Computed values

PBEsol predicts that As2FeAlO6 (C2/m) has a density of 5.094 g/cm³, a mean distance to the nearest neighbour of 1.853 Å, a lattice constant a of 5.659 Å, a lattice constant b of 5.155 Å, a lattice constant c of 7.345 Å and a β of the conventional cell of 90.03 °.

MACE-MPA-0 (machine-learned potential) predicts that Pb2CGe (#156) has a bulk modulus of 50 GPa.

PBE predicts that BaS2 (C2/c) (+2.25% shear strain between [100] and [010]) has a lowest optical phonon at the zone centre (negative if imaginary) of 64.74 cm⁻¹.

AM05 gives YGaInN3 (#8) (remark: doubtful: it includes the strain energy of another functional's geometry) a formation energy of -0.60 eV/atom.

HSE06 gives MgZnNF (#187) (-1% biaxial strain in the (0001) plane) a calculated band gap of 1.01 eV.

PBEsol predicts that In2AlGaO6 (#8) (-4.5% biaxial strain in the (100) plane, other dimensions held) has a mean distance to the nearest neighbour of 1.831 Å, a shortest distance from O to its first shell of neighbours of 1.728 Å and a longest distance from O to its first shell of neighbours of 1.831 Å.

PET-OMat-S (machine-learned potential) predicts that CoNiGeSi (#4) (-1% biaxial strain in the (001) plane) has an energy relative to the unstrained cell of 1.722 meV/atom and a mean in-plane stress, positive in tension of -2.319 GPa.

PBEsol predicts that Cs3BrI2 (#12) (+2% biaxial strain in the (010) plane) has a lattice constant a of 19.17 Å, a lattice constant b of 6.171 Å, a lattice constant c of 11.07 Å, a density of 4.547 g/cm³, a mean distance to the nearest neighbour of 3.800 Å and a shortest distance from Br to its first shell of neighbours of 3.761 Å.